crystal	space group	case	functional	remark	result
Mn2AgK3Cl8	P-3m1	-	r²SCAN + spin-orbit coupling	-	Mn orbital magnetic moment (spin quantization axis along [−0.06 −0.13 1]) 0.003 Bohr magnetons; μ_orb of Mn (spins ∥ a) 0.005 Bohr magnetons
HfO2 glass	-	Fe_Hf defect, mean of the individual site values	HSE06	this method failed its lab check; a learned potential made the glass	transition level ε(1-/0) measured from the VBM 1.29 eV; transition level ε(1-/0) measured down from the CBM 4.32 eV; transition level ε(2-/1-) measured from the VBM 3.43 eV; transition level ε(2-/1-) measured down from the CBM 2.18 eV